Calculated properties

## HfZr2TiN4 in I-4m2
r2SCAN results
formation enthalpy: -1.89 eV per atom

## BN in P-6m2, WC-type input structure
r2SCAN+rVV10 results
remark: doubtful: it includes the strain energy of another functional's geometry
formation enthalpy: 1.27 eV per atom
experimental value: BN (phase not stated): formation enthalpy = -254.4 kJ/mol (298 K)

## VCoSi in F-43m
LDA results
formation enthalpy: -0.65 eV per atom

## HfZr2CN2 in P-3m1
PBEsol results
formation enthalpy: -1.62 eV per atom

## IrRhPt2 in P3m1
PET-OMat-S (machine-learned potential) results
formation enthalpy: 0.02 eV per atom

## Hf2ZrTaN4 in I-4m2
SevenNet-l3i5 (machine-learned potential) results
formation enthalpy: -1.57 eV per atom

## MoCo2Al in P4/mmm
SevenNet-0 (machine-learned potential) results
formation enthalpy: -0.22 eV per atom

## ordered PtGe0.5Si0.5 in P4/mmm
PBE results
formation enthalpy: -0.21 eV per atom